Calculated properties

CaMgS<sub>2</sub> (space group R-3m) by DFT (LDA) => energy of formation -2.06 eV per atom
Ti2PtPdSi2 (space group Pmn21) by revTPSS (remark: doubtful: it includes the strain energy of another functional's geometry) => energy of formation -1.00 eV per atom
Mo2Pt3Au3 (space group P4mm) by PET-MAD-S 1.6 (machine-learned potential) => energy of formation 0.24 eV per atom
PdSe<sub>2</sub> (space group Pa-3) by DFT (r2SCAN) => energy of formation -0.29 eV per atom
Ga<sub>2</sub>Al<sub>2</sub>NAs<sub>3</sub> (space group Cm) by DFT (LDA) (remark: doubtful: it includes the strain energy of another functional's geometry) => energy of formation -0.45 eV per atom
Ti<sub>4</sub>Co<sub>3</sub>IrSb<sub>4</sub> (space group P-43m) by PET-OMat-S (machine-learned potential) => energy of formation -0.68 eV per atom
PtCu<sub>5</sub> (space group P-3m1) by DFT (PBEsol) => energy of formation -0.03 eV per atom
InAlSb2 (space group R3m) by PET-OMAD-S (machine-learned potential) => energy of formation -0.08 eV per atom
NbTi<sub>3</sub>O<sub>8</sub> (space group C2/m) by LAK (remark: doubtful: it includes the strain energy of another functional's geometry) => energy of formation -3.28 eV per atom
ordered Cd<sub>0.5</sub>Zn<sub>0.5</sub>O (space group Pmc2<sub>1</sub>) by DFT (PBEsol) => energy of formation -1.25 eV per atom
rutile-type SiO<sub>2</sub> by DFT (PBEsol) => energy of formation -2.81 eV per atom [observed: formation enthalpy -874.4 kJ/mol, or -3.0207 eV/atom (stishovite, 298 K)]
Mg3Zn2CdTe6 (space group Cm) by DFT (PBEsol) => energy of formation -0.59 eV per atom